Simulation summary

r²SCAN + SOC run on vacancy-ordered double perovskite cesium hexachlorotellurate, conduction-band electrons finished: thermopower at 900 K for a doping level of 1e+18 cm⁻³ = -718 μV/K, thermopower at 900 K for a doping level of 1e+19 cm⁻³ = -519 μV/K, thermopower at 900 K for a doping level of 1e+20 cm⁻³ = -321 μV/K, thermopower at 900 K for a doping level of 1e+21 cm⁻³ = -123 μV/K
DFT-r2SCAN run on Pt2PdSrO6 (space group Cmmm, #65), T = 300 K finished: κ_lat (a axis) = 35 W/m·K, phonon thermal conductivity along b = 30 W/m·K, LTC along the c-axis = 51 W/m·K
r²SCAN+rVV10 run on GaCsS2-mC16, T = 300 K finished: median heat-carrier speed in the most thermally conductive direction = 3.2 km/s, median phonon lifetime (heat-carrying modes, κ_max direction) = 3.0 ps
DFT-r2SCAN run on RuZnTeO6 (space group P4_2nm, #102) finished: mean onsite force constant of the zinc atoms = 162 N/m, mean onsite force constant of the ruthenium atoms = 520 N/m, mean onsite force constant of the tellurium atoms = 576 N/m, mean onsite force constant of the oxygen atoms = 229 N/m
r²SCAN+U run on SnMnY2O6 (space group R3, #146) (remark: without LO-TO splitting) finished: highest Γ-point phonon frequency = 611 cm⁻¹
DFT-r2SCAN run on P2Se2O9 (space group Cc, #9) finished: stiffness coefficient c46 = 5.0 GPa
HSE06 + SOC run on Tl2PdSe2 (space group Pbam), electrons finished: thermopower at 300 K for a doping level of 1e+18 cm⁻³ = -191 μV/K, thermopower at 300 K for a doping level of 1e+19 cm⁻³ = -270 μV/K, thermopower at 300 K for a doping level of 1e+20 cm⁻³ = -145 μV/K, thermopower at 300 K for a doping level of 1e+21 cm⁻³ = -62 μV/K
DFT-r2SCAN run on Sm2O2Te (space group I4/mmm, #139) (remark: without LO-TO splitting) finished: highest Γ-point phonon frequency = 497 cm⁻¹